First-principles data

gas-phase dissociative ionization e⁻ + SiMeI2 → SiI2⁺ + CH3 + 2 e⁻ by ωB97M-V//ωB97X-D3(BJ) (remark: not checked against measurements) -> thermodynamic threshold (T = 0 K) 10.80 eV
beta-Ga2O3 (space group C2/m), Sn on Ga's site, octahedral Ga site, charge +1, no free-carrier scattering, 1e20 defects/cm³ by PBEsol (partly with r2SCAN force constants) + T-matrix and Boltzmann transport (remark: the same calculation in r2SCAN missed its lab check on dopants that give free carriers; the defect's scattering is probably a little low; the longest shear waves are probably too slow) -> mean defect scattering rate of 1 THz phonons 0.11 ns⁻¹
amorphous Al2O3 surface with OH at an areal density of 7.2 nm⁻², C atom (bonded to 2 H, C and Al; C-C 1.54 Å, C-Al 2.02 Å) of intact adsorbed AlEt3, surface concentration Γ = 0.90 nm⁻² by HSE06 ΔSCF on r2SCAN+rVV10 geometries (remark: its lab check passed, but had no case like this; one small patch, and a learned potential made the glass; the surface is metastable, as it has a lower form) -> C 1s core-level binding energy (CLBE, from the surface's pre-adsorption vacuum level, aligned to one measured peak) 288.14 eV
(101) surface of α-cristobalite SiO2 with Si-CH3 groups at a coverage of 4.9 nm⁻², surface Si atom (bonded to 3 O, and to N of the adsorbate; 2.1 Å below the adsorbate-free surface's top heavy atom) beside reacted Sn(NMe2)4 (split into C7H21N3Sn (with CH3 from the slab, with no bond to the surface) and C2H6N (on Si)), surface concentration Γ = 0.61 nm⁻² by r2SCAN+rVV10 (remark: other products may be lower) -> smallest bond length d(Si–O) 1.61 Å, maximum bond distance r_max(Si–O) 1.63 Å, Si–N(ads) bond length 1.70 Å
amorphous-phase InGaZnO4, In atom (neighbours O at 2.10, 2.10, 2.12, 2.15 and 2.18 Å; nearest metal In at 3.19 Å; 4.06 Å from the defect) at interstitial H (charge 0; as H on metal; nearest metals Zn at 2.0 Å, Ga at 2.5 Å, Zn at 2.6 Å, Ga at 2.8 Å and Ga at 3.2 Å) by HSE06 on r2SCAN geometries (remark: a learned potential made the glass; the structure isn't a minimum in HSE06; this form is never the stable one in HSE06) -> l = 0 component of the spin population in the atom's PAW augmentation sphere 0.002 electrons, on-site p spin magnetisation within the PAW radius 0.004 electrons, local d spin magnetization in the PAW sphere 0.003 electrons
Ru(0001), with a quarter layer of O in hcp hollows (2×2), reaction RuCp2 → C10H9Ru* + H* (dissociative adsorption), 1.01 nm² cell by r2SCAN+rVV10 (remark: not checked against measurements) -> adsorption energy before reaction (negative if bound) -1.09 eV, reaction energy with the separated reactants as the zero of energy, to the product -0.90 eV, energy of reaction from isolated reactants to product, at the best site identified -1.28 eV
hafnon (hafnium silicate), H at an interstitial site next to a N-on-O substitution, charge +1, spin 1/2, about C1 symmetry, nucleus: H with 1 N at 1.03 Å and 1 Hf at 2.55 Å, part of the defect, 1.03 Å from the atom with the most spin by DD-PBE0 on HSE06 geometries (remark: this charge is never the stable one) -> isotropic component of the ¹H hyperfine tensor -47.6 MHz, electron–nuclear dipolar coupling A_dip of ¹H (A∥ = A_iso + 2A_dip) 26.0 MHz, ∫(ρ↑ − ρ↓) dV over the atom's Voronoi cell 0.034 electrons
H-transfer step from adsorbed CHC(O)O to the Ir(211) surface, CHC(O)O* → CC(O)O* + H* by RPBE//rev-vdW-DF2 (remark: not checked against measurements) -> ΔE_r (each adsorbed species calculated separately) -0.62 eV